DFT results

Crystal, Space group, Case, Theory, Remark, ⁶⁹Ga isotropic hyperfine coupling [MHz], "b(⁶⁹Ga) (axial hf term, A∥ = a + 2b) [MHz]"
wurtzite GaN, P63mc, "Pt on Ga's site, charge +2, spin 1/2, about Cs symmetry, nucleus: Ga with 4 N at 1.92 to 1.97 Å, 3.29 Å from the atom with the most spin, mean of 2 alike", DD-PBE0 on HSE06 geometries, "rough, as it's sensitive to the k-mesh; the isotropic part lacks core polarization", -10.0, 4.23